Computed values

PET-OMat-S (machine-learned potential) gives Pt$_{2}$PdRuSi$_{4}$ in No. 6 an E$_{f}$ of -0.65 eV atom⁻¹.
PBE+U predicts that SrEuAu$_{2}$ in No. 62 has a max. atomic spin moment m$_{s}$ of 6.750 μ_B.